According to LDA, a Pb$_{Ag}$ center (site 2 of 3) in tetragonal Cu$_3$Ag$_5$ (P4/mmm) (1 in 20) (remark: doubtful) has a density of states within about 0.4 eV of the Fermi level of 0.308 states/eV per atom. According to mBEEF, tetragonal ZnSc$_2$Mg (P4mm) has a density of states within about 0.4 eV of the Fermi level of 0.897 states/eV per atom. At the PBEsol level, Sc6GeS5 (C2/m) shows a density of states within about 0.4 eV of the Fermi level of 0.432 states/eV per atom, a shear modulus (Hill average) of 61.84 GPa, a Young's modulus (Hill average) of 154.6 GPa, a Poisson's ratio (Hill average) of 0.250, a longitudinal speed of sound in a polycrystal of 6.845 km/s and a transverse speed of sound in a polycrystal of 3.954 km/s. According to rVV10, trigonal Pt$_4$SSe$_2$Te$_5$ (P3m1) has a density of states within about 0.4 eV of the Fermi level of 0.389 states/eV per atom. At the PBEsol level, a neutral V$_{Ca}$ center in tetragonal FeCaB (P4/nmm) (24-atom cell) shows a density of states within about 0.4 eV of the Fermi level of 0.788 states/eV per atom, a spin polarisation near the Fermi level of -23.31 %, a net spin moment of the cell of 5.204 μB and a largest spin moment on one atom of 0.773 μB. At the HISS level, a Li$_{Pt}$ center in tetragonal diplatinum silicide (1 in 32) shows a density of states within about 0.4 eV of the Fermi level of 0.215 states/eV per atom. According to r2SCAN+rVV10, a neutral V$_{Pd}$ center in tetragonal CuPdPtFe (I$\bar{4}$m2) (32-atom cell) has a density of states within about 0.4 eV of the Fermi level of 0.436 states/eV per atom, a spin polarisation near the Fermi level of -42.99 %, a net spin moment of the cell of 31.93 μB and a largest spin moment on one atom of 3.495 μB. According to r2SCAN, tetragonal Pd$_2$PtMg$_3$ (P4/mmm) has a density of states within about 0.4 eV of the Fermi level of 0.261 states/eV per atom. At the OFR2 level, cubic Fe$_4$Co$_8$SiGe$_3$ (Pm$\bar{3}$m) shows a density of states within about 0.4 eV of the Fermi level of 0.851 states/eV per atom, a spin polarisation near the Fermi level of -57.87 % and a largest spin moment on one atom of 2.939 μB. According to r2SCAN, a neutral V$_{Co}$ center in tetragonal PtCoW$_2$ (I4/mmm) (36-atom cell) has a density of states within about 0.4 eV of the Fermi level of 0.645 states/eV per atom. At the optB88-vdW level, an In$_{V}$ center (site 3 of 3) in monoclinic V$_5$S$_8$ (pentavanadium octasulfide) (C2/m) (1 in 10) (remark: doubtful: the cells may be in different spin or electronic states, so their differences needn't come from the stated change) shows a density of states within about 0.4 eV of the Fermi level of 0.628 states/eV per atom. According to HSE06, a neutral C$_{i}$ center in orthorhombic IrMg$_6$ (Cmcm) (42-atom cell) has a density of states within about 0.4 eV of the Fermi level of 0.355 states/eV per atom. According to HSE06, tetragonal GaIr$_6$Mo (P4/mmm) has a density of states within about 0.4 eV of the Fermi level of 0.416 states/eV per atom, a shear modulus (Hill average) of 195.6 GPa, a Young's modulus (Hill average) of 493.0 GPa, an elastic constant C11 of 636.6 GPa, an elastic constant C12 of 143.4 GPa and an elastic constant C13 of 238.0 GPa. At the r2SCAN level, tetragonal Co$_2$NbV$_3$ (P4/mmm) shows a density of states within about 0.4 eV of the Fermi level of 0.949 states/eV per atom, a spin polarisation near the Fermi level of 32.33 % and a largest spin moment on one atom of 1.551 μB. According to PBEsol, a neutral V$_{B}$ center in tetragonal NiCo$_8$B$_2$Si$_4$ (I$\bar{4}$2m) (30-atom cell) has a density of states within about 0.4 eV of the Fermi level of 0.943 states/eV per atom. According to PBEsol, an As$_{S}$ center in a sheet of NbS$_2$ (niobium disulfide) (1 in 24) has a density of states within about 0.4 eV of the Fermi level of 0.458 states/eV per atom.